First-principles data

glassy InGaZnO4, In atom (neighbours O at 2.13, 2.14, 2.15, 2.16 and 2.25 Å; nearest metal In at 3.18 Å; 4.89 Å from the defect) at an O vacancy with one H 2.7 Å away (charge 0; as H on metal; the missing O was bonded to 1 In, 1 Ga and 1 Zn; the metals nearest to the vacant site are In at 2.0 Å, Zn at 2.1 Å, Zn at 2.3 Å, Zn at 3.1 Å and In at 3.2 Å); HSE06 on r2SCAN geometries (remark: not checked against measurements; a learned potential made the glass; the structure isn't a minimum in HSE06; it may ionize in a larger cell; this method's Ga and In couplings were 30 to 70% too small in two measured radicals; the isotropic part lacks core polarization; this form is never the stable one in HSE06); a_iso(¹¹⁵In): 263 MHz; ¹¹⁵In A-tensor principal value (smallest by absolute value): 259 MHz; principal value of A(¹¹⁵In) with the second-largest magnitude: 259 MHz; largest-magnitude principal value of the ¹¹⁵In hyperfine tensor: 271 MHz